In experiments on CoO (cubic, Fm-3m), the formation enthalpy is -239.3 kJ/mol (298 K). When hexagonal cobalt(II) oxide is calculated with HSE06, the ΔEf is -1.5 eV per atom.
When Ta4VSi3 (I4/mcm) is calculated with r²SCAN, the ΔEf is -0.6 eV per atom.